Within r2SCAN+rVV10, an unsupported (-111) nanosheet comprising 8 cationic layers of m-HfO<sub>2</sub> (P21/c) (with 4 × (O replaced by 2 F) on each face per 44 Å² cell) (remark: not checked against measurements) is found to have a deviation of the cation interplanar spacing d_2,3 from its bulk value (planes indexed from the surface, averaged over the two film surfaces) of 0.2 %, a deviation of the cation interplanar spacing d_3,4 from its bulk value (planes indexed from the surface, averaged over the two film surfaces) of 0.2 % and a deviation of the cation interplanar spacing d_4,5 from its bulk value (planes indexed from the surface, averaged over the two film surfaces) of 0.1 %.